Calculated properties

HfSiC2 (P-4m2) / DFT-PBE / lowest optical phonon at the zone centre (negative if imaginary): 215.0 cm⁻¹